{"formula": "Hf₂NbO₆", "sg": "P2₁/c", "xc": "DFT-r2SCAN", "largest atomic moment [μB]": 0.32, "magnetisation [T]": 0.00, "lead of parallel spins over the best other order [meV per magnetic atom]": -36}
{"formula": "AgMoSSb", "sg": "P6₃mc", "xc": "r2SCAN+rVV10", "formation energy [eV per atom]": -0.2}
{"formula": "Pt₂Se₄Zr", "sg": "P2₁/m", "xc": "r2SCAN+rVV10", "formation energy [eV per atom]": -0.9}
{"formula": "K2RuTaO6", "sg": "Cmmm", "xc": "DFT-r2SCAN", "volume [Å³ per atom]": 12}
{"formula": "BTa₃", "sg": "Pmmn", "xc": "DFT-r2SCAN", "volume [Å³ per atom]": 15}
{"formula": "C₂Ta₂Zr", "sg": "Cm", "case": "spin polarisation off", "xc": "DFT-r2SCAN", "formation energy [eV per atom]": -0.7}
{"formula": "half-Heusler CuMgSb", "xc": "DFT-r2SCAN", "energy given off on taking up N2 [eV per molecule]": 1.57, "mass that the first step takes up as N2 [%]": 4.5}
{"formula": "LiN₃Zr₂", "sg": "P3̄m1", "xc": "DFT-HSE06", "volume [Å³ per atom]": 12}
{"formula": "BaGe₂", "sg": "P4₃32", "xc": "DFT-r2SCAN", "theoretical band gap [eV]": 0.4, "experimental value": "BaGe2 (orthorhombic, Pnma): band gap 1.0 eV"}
{"formula": "Al₅Cu₄O₁₀Pd", "sg": "C2/m", "xc": "DFT-r2SCAN", "shear modulus [GPa]": 91, "Young's modulus [GPa]": 235}
{"formula": "MnIrGe", "sg": "Pnma", "xc": "r2SCAN+rVV10", "formation energy [eV per atom]": -0.4}
{"formula": "Cs₂I₆SnSr", "sg": "C2/m", "xc": "DFT-r2SCAN", "net magnetic moment [μB per atom]": 0.0}
{"formula": "S₅Zn₃Zr", "sg": "Pmn2₁", "xc": "r2SCAN+rVV10", "net magnetic moment [μB per atom]": 0.0}
{"formula": "Fr₆STe₂", "sg": "P6̄2m", "xc": "r2SCAN+rVV10", "density [g/cm³]": 6.11, "energy above competing phases [meV/atom]": 6}
{"formula": "Au2Si3Bi", "sg": "P63/mmc", "xc": "DFT-r2SCAN", "volume [Å³ per atom]": 21}
{"formula": "AcCuO₃", "sg": "Pm3̄m", "xc": "r2SCAN+U", "bulk modulus [GPa]": 168}